r²SCAN run on SrMg4Ni [Pmma] finished: worst-axis ρ_0λ = 22.5 ×10⁻¹⁶ Ω m²
r²SCAN run on LaNi2Pt3 [P6/mmm, no. 191] finished: magnitude of C_Q(Ni) = 6.12 MHz, highest NQR transition frequency for Ni = 3.06 MHz
r²SCAN run on IrS2 [C2/m] finished: mean Bader charge on iridium atoms = 0.60 e, mean Bader charge on sulfur atoms = -0.30 e
r²SCAN shifted to the HSE06 gap run on SrAgP [I41md, no. 109] finished: n(0) = 3.27, electronic dielectric constant = 10.7, index of refraction at 589 nm = 4.27, Δn(λ → ∞) = 0.401, birefringence value (Δn) at λ = 589 nm = 1.696, threshold energy for direct absorption of 1 per micrometer = 1.00 eV
r²SCAN run on CaMgAg4Al2 [R-3m, no. 166] finished: formation energy = -0.2 eV atom⁻¹
r²SCAN run on Mg3Pd7P4 [C2/m, no. 12] finished: interband contribution to ε_2 at 0.5 eV = 67, interband contribution to ε_2 at 0.75 eV = 42, interband contribution to ε_2 at 1 eV = 34, interband contribution to ε_2 at 1.25 eV = 26, interband contribution to ε_2 at 1.5 eV = 20, interband contribution to ε_2 at 2 eV = 11
r²SCAN run on Sr2Pd2Zn [Immm] finished: computed band gap = 0.0 eV
r²SCAN run on Cu4FeS4 [I-42m] finished: Fe magnetic moment = 3.21 μB, S magnetic moment = 0.08 μB
r²SCAN run on Ba3CuSb2O9 [Cmc21, no. 36] finished: closest Sb–O contact distance = 1.93 angstrom, closest Cu–O contact distance = 1.98 angstrom, closest Ba–O contact distance = 2.67 angstrom
r²SCAN+U run on Mn2(BO3)F [Pnma, no. 62] finished: m_h* (∥ a) = 1.3 mₑ, hole mass along the b-axis = 3.0 mₑ
r²SCAN run on Hf3Re2Zn [P4/mmm, no. 123] finished: DOS at the Fermi level (SOC included) = 0.58 per eV per atom
r²SCAN run on SrW2Si2C [P4/mmm, no. 123] finished: unscreened Drude plasma frequency ħω_p = 3.68 eV, lowest of the three principal unscreened plasma energies = 2.33 eV, first (lowest) plasmon energy = 17.49 eV, solar absorptance α_s (opaque) = 49 %, fraction of daylight transmitted by a 10-nm-thick film = 22 %, width of the energy range where the principal components of Re ε differ in sign = 0.00 eV
r²SCAN run on Y3Cu2B2N3 [I4/mmm, no. 139] finished: V_zz at the Cu nucleus = -2.26 ×10²¹ V/m², (V_xx − V_yy)/V_zz at the Cu site = 0.00, magnitude of C_Q(Cu) = 12.0 MHz, highest NQR transition frequency for Cu = 6.01 MHz, V_zz at the B nucleus = -1.66 ×10²¹ V/m², (V_xx − V_yy)/V_zz at the B site = 0.00
r²SCAN with spin–orbit coupling run on Ti2RhIrSb2 [Pm, no. 6] finished: valence-band spin splitting = 0.00 meV, conduction-band spin splitting Δ_c = 0.00 meV
r²SCAN run on Tl3Cu2ZnF9 [P-3m1] finished: DOS at the Fermi level (SOC included) = 0.11 per eV per atom
r²SCAN+U run on SrVMoO6 [P1, no. 1] finished: bulk modulus = 96 GPa